Simulation summary

NaTlS2 in R-3m was studied in LDA, where its E_form equals -0.6 eV per atom.

rock-salt SrS in Fm-3m was studied in LDA (remark: without LO-TO splitting), where its ω_max(Γ) equals 194 cm⁻¹. Experimentally, it has a zone-centre TO phonon of 194 cm⁻¹ (NaCl type).